First-principles data

## ZnSnS2 [R3m]
rev-vdW-DF2 results
average volume per atom: 24.9 A^3/atom

## TiGeSi [F222]
PBEsol results
DOS within ~0.2 eV of EF: 0.376 states/eV per atom

## Rb2K2OBr2 [Imm2]
PBEsol results
remark: doubtful: it includes the strain energy of another functional's geometry
formation energy per atom: -1.51 eV/atom

## Ag4SSe [Amm2], neutral Cu interstitial, 24-atom cell
rSCAN results
calculated widest DOS gap near the Fermi level EF: 0.363 eV
calculated energy of the lowest unoccupied state relative to the highest occupied state: 0.000 eV

## ScInN2 [P4/mmm], (110) surface, 4.5 Å film
LDA results
E_vac − E_CBM: 4.00 eV

## CdZnO2 [P3m1]
LDA results
polycrystalline shear modulus in the Voigt-Reuss-Hill approximation: 24.49 GPa
VRH Young's modulus: 69.05 GPa
elastic stiffness c11: 154.0 GPa
elastic stiffness c12: 104.2 GPa
elastic stiffness c13: 107.5 GPa
elastic stiffness c33: 221.0 GPa

## BaTa3O6 [Cm]
PBEsol results
a: 7.282 Å
cell length b: 12.18 Å
length of lattice vector c: 2.849 Å

## ZrNbMo2S8 [P3m1], Sb substitutional on Mo (site 2 of 2), 1 of 6 replaced
PBE+D3(BJ) results
a: 3.337 Å
length of lattice vector c: 23.81 Å
average nearest-neighbor distance at the 6-coordinate dopant site: 2.641 Å
volume change per atom: 2.835 %

## Cd2ZnTe3 [Cm], Ag substitutional on Zn, 1 of 5 replaced
LDA results
remark: doubtful: it includes the strain energy of another functional's geometry
substitution energy E_sub: 1.16 eV

## Ni2GeSi [P21/m], (010) surface, d_slab = 5.0 Å
PBEsol results
surface energy per unit area: 1.85 J/m²

## K2ReI4Cl2 [I4/mmm]
r²SCAN results
remark: doubtful: it includes the strain energy of another functional's geometry
mixing energy relative to K2ReI6 and K2ReCl6 in the Fm-3m structure: 10.08 meV/atom

## InGaSe2 [Pm]
PBE+D3(BJ) results
mean layer spacing: 8.181 Å

## ilmenite-type MgGeO3 [R-3]
PBEsol results
a: 4.962 Å
length of lattice vector c: 13.76 Å
density ρ: 4.923 g/cc
nearest-neighbor distance averaged over all atoms: 1.902 Å
shortest nearest-neighbor distance: 1.872 Å
measured: a = 4.936, c = 13.76 Å (ilmenite, high-pressure form), density 4.97 g/cm³ (ilmenite)

## AlB2-type ZrB2 [P6/mmm], (11-20) surface, d_slab = 4.7 Å
LDA results
calculated band gap Eg: 0.00 eV

## Mg2TiSnO6 [R3]
MACE-MPA-0+D3(BJ) (machine-learned potential) results
polycrystalline shear modulus in the Voigt-Reuss-Hill approximation: 79.00 GPa
VRH Young's modulus: 203.4 GPa
elastic stiffness c11: 298.0 GPa
elastic stiffness c12: 130.4 GPa
elastic stiffness c13: 89.81 GPa
elastic stiffness c33: 235.6 GPa

## orthorhombic PdGe
PBEsol results
DOS within ~0.4 eV of EF: 0.269 states/eV per atom

## InAlPAs [Pm], neutral Al self-interstitial, relative to the pure elements, supercell of 24 atoms
optB88-vdW results
remark: doubtful: it includes the strain energy of another functional's geometry
formation energy E_f: 3.24 eV

## Hf2ZrSeS5, sheet
HSE03 results
E_vac − E_CBM: 5.05 eV

## BeGeAs2 [R3m], (11-20) surface, 7.6 Å film
RPBE results
calculated band gap Eg: 0.40 eV

## InGa2As2Bi [P3m1], Te substitutional on Bi, 1 of 4 replaced
PBEsol results
remark: doubtful: it includes the strain energy of another functional's geometry
substitution energy E_sub: -0.60 eV

## SrCd2P2 [P-3m1], (0001) surface, d_slab = 22.0 Å
SevenNet-l3i5+D3(BJ) (machine-learned potential) results
surface energy per unit area: 0.70 J/m²

## Ge3H, sheet, F substituted for the outermost H atoms
PBEsol results
ionization energy: 7.07 eV

## GeSnSSe [R3m], (11-20) surface, d_slab = 8.0 Å
PBEsol results
ionization energy: 4.73 eV

## BaSrTi2O6 [I4mm], neutral Ti vacancy, 30-site supercell
PBEsol results
remark: doubtful: the moment doesn't fit the electron count, so bands are partly filled on this k-mesh
total spin moment ms of the cell: 3.753 Bohr magnetons
largest single-site spin moment (m_max): 0.459 Bohr magnetons

## Fe3Ni2 [Fmmm], (010) surface, d_slab = 7.5 Å
PBEsol results
DOS within ~0.2 eV of EF: 1.026 states/eV per atom
spin polarisation near the Fermi level: -51.62 %
largest single-site spin moment (m_max): 2.792 Bohr magnetons

## Zr3NbN4 [Cmmm], S substitutional on N (next to 1 Nb and 5 Zr), 1 of 16 replaced
r²SCAN results
DOS within ~0.4 eV of EF: 0.334 states/eV per atom

## WSe2, sheet
r²SCAN results
calculated band gap Eg: 0.00 eV

## CoNi2Si6 [Immm]
PET-OMat-S (machine-learned potential) results
average volume per atom: 13.0 A^3/atom

## HfTiO4 [Pmc21]
HSEsol results
calculated widest DOS gap near the Fermi level EF: 4.290 eV
calculated energy of the lowest unoccupied state relative to the highest occupied state: 4.290 eV
measured: HfTiO4 (orthorhombic, Pbcn): optical gap 3.42 eV (film, annealed, indirect allowed transition, XPS Hf:Ti 0.38:0.62, optical absorption)

## chalcopyrite CuGaTe2 [I-42d], (110) surface, d_slab = 4.2 Å
PBEsol results
calculated minimum direct band gap: 1.401 eV
measured: bulk CuGaTe2 (chalcopyrite, I-42d): band gap 1.24 eV

## HfSiO4 [I41/amd], (110) surface, 4.6 Å film
LDA results
ionization energy: 8.10 eV

## A15 Nb3Ge, neutral Nb vacancy, 32-atom host supercell, Nb-rich regime
r²SCAN results
formation energy E_f: 1.83 eV